## trigonal MgCu2I4 (P-3m1, no. 164)
r2SCAN+rVV10 results
E_f: -0.63 eV per atom

## hexagonal NbCr3Li2O8 (P63mc, no. 186)
r2SCAN+U results
E_f: -2.56 eV per atom

## orthorhombic V2MgTe2Se (Ama2, no. 40)
r2SCAN+rVV10 results
calculated density: 5.76 g/cm^3
E_hull (compound itself excluded from the hull): 50 meV/atom
atomisation energy per atom: 4.10 eV per atom

## tetragonal NiLaO2 (P4/mmm, no. 123)
r2SCAN+U+rVV10 results
atomic volume: 13.1 Å^3/atom

## trigonal GaFeZn4O7 (P3m1, no. 156)
r2SCAN+U results
calculated density: 5.65 g/cm^3
E_hull (compound itself excluded from the hull): 64 meV/atom

## monoclinic Ir2SnSe5 (P2/m, no. 10)
r2SCAN+rVV10 results
atomic volume: 22.3 Å^3/atom

## trigonal Ir3NiSi2 (P-3m1, no. 164)
r2SCAN results
calculated density: 14.92 g/cm^3
E_hull (compound itself excluded from the hull): 139 meV/atom
atomisation energy per atom: 6.32 eV per atom
DOS at the Fermi level: 0.43 per eV per atom

## SOBr2 (P21/c)
r2SCAN+D4 results
net magnetization: 0.00 Bohr magnetons per atom

## orthorhombic Pb2AuCs3Ge2 (Pmmn, no. 59)
HSE06 results
calculated electronic band gap: 1.04 eV

## PbCl2-type BaBrCl (Pnma)
r2SCAN+rVV10 results
atomic volume: 30.8 Å^3/atom

## ZrCrB4 (P6/mmm)
r2SCAN results
atomic volume: 9.0 Å^3/atom

## LaFe3CoB4 (Pc), no spin
r2SCAN results
E_f: -0.27 eV per atom